According to EAM (force field), CoCuAl [P3m1] (remark: doubtful: it relaxed to a cell whose proportions differ from the given one's by over 8%) has a lowest optical phonon at the zone centre (negative if imaginary) of 88.91 cm⁻¹.
According to SevenNet-l3i5 (machine-learned potential), CaMnPb2 [I-4m2] (biaxial ε∥ = +1%, (001) plane) has a volume of 27 Å³ per atom.